First-principles data

[DFT (LDA)] Ti3Zn2N(001) surface in P4132, No. 213, t_film = 8.4 Å (remark: doubtful: it includes the strain energy of another functional's geometry): surface energy σ = 2.5 J/m2
[DFT-r2SCAN] AlB2P2As in I-4m2, (100) surface, 8.6 Å film: surface energy σ = 1.2 J/m2
[WC] Ca2PdAu(010) surface in P21/m, No. 11, t_film = 4.5 Å (remark: doubtful: it includes the strain energy of another functional's geometry): surface energy σ = 1.0 J/m2
[DFT-PBEsol] Sr2In3Bi2(110) surface in C2/m, No. 12, t_film = 14.2 Å: surface energy σ = 0.4 J/m2
[optB88-vdW] ZrTiGe(001) surface in I4/mmm, No. 139, t_film = 22.3 Å (remark: doubtful: it includes the strain energy of another functional's geometry): surface energy σ = 1.9 J/m2
[DFT-PBEsol] Ca2HfIr3 in P63/mmc, (10-10) surface, 9.8 Å film: surface energy σ = 1.5 J/m2
[DFT-r2SCAN] CaSc4Ga5 in P4/mmm, (101) surface, 9.9 Å film: surface energy σ = 1.4 J/m2
[MS-PBEl] Sc2S(101) surface in P4/nmm, No. 129, t_film = 10.1 Å (remark: doubtful: it includes the strain energy of another functional's geometry): surface energy σ = 1.2 J/m2
[PET-OMAD-S (machine-learned potential)] BaZn2InSn(100) surface in P4/nmm, No. 129, t_film = 4.6 Å: surface energy σ = 0.7 J/m2
[DFT (LDA)] Ge3Se2Te(010) surface in P21/m, No. 11, t_film = 4.0 Å (remark: doubtful: it includes the strain energy of another functional's geometry): surface energy σ = 0.3 J/m2
[WC] CsAlSe2(100) surface in C2/c, No. 15, t_film = 10.6 Å (remark: doubtful: it includes the strain energy of another functional's geometry): surface energy σ = 0.2 J/m2
[optB88-vdW] NbPdSi(010) surface in Pnma, No. 62, t_film = 5.6 Å (remark: doubtful: it includes the strain energy of another functional's geometry): surface energy σ = 2.4 J/m2
[optB88-vdW] NbMo3(0001) surface in R-3m, No. 166, t_film = 3.7 Å (remark: doubtful: it includes the strain energy of another functional's geometry): surface energy σ = 3.0 J/m2
[SevenNet-l3i5 (machine-learned potential)] OsAl in Pm-3m, (110) surface, 12.7 Å film: surface energy σ = 2.2 J/m2
[vdW-DF] HfAuAg(110) surface in P4/mmm, No. 123, t_film = 5.0 Å (remark: doubtful: it includes the strain energy of another functional's geometry): surface energy σ = 1.2 J/m2
[PBEsol+D3] In3Al2As4Sb(010) surface in Imm2, No. 44, t_film = 6.4 Å (remark: doubtful: it includes the strain energy of another functional's geometry): surface energy σ = 0.8 J/m2
[PET-OMat-S (machine-learned potential)] PdAu6In2(001) surface in C2/m, No. 12, t_film = 8.0 Å: surface energy σ = 0.8 J/m2
[DFT-r2SCAN] SnGe3Se3Te(010) surface in Cm, No. 8, t_film = 6.1 Å: surface energy σ = 0.3 J/m2
[PET-OMat-S (machine-learned potential)] FeCoNi3 in R3m, (11-20) surface, 7.4 Å film: surface energy σ = 2.4 J/m2
[HISS] ZnInNO(100) surface in Pca21, No. 29, t_film = 8.8 Å (remark: doubtful: it includes the strain energy of another functional's geometry): surface energy σ = 1.3 J/m2
[DFT-HSE06] Sr8Ca(001) surface in I4/mmm, No. 139, t_film = 11.8 Å (remark: doubtful: it includes the strain energy of another functional's geometry): surface energy σ = 0.4 J/m2
[DFT-HSE06] SrSiO3(010) surface in Pna21, No. 33, t_film = 5.6 Å: surface energy σ = 0.6 J/m2
[DFT-r2SCAN] InCu3O2(110) surface in Cmce, No. 64, t_film = 6.9 Å: surface energy σ = 0.6 J/m2
[DFT-r2SCAN] Li2RaSnSe4(100) surface in I-42m, No. 121, t_film = 10.7 Å: surface energy σ = 0.4 J/m2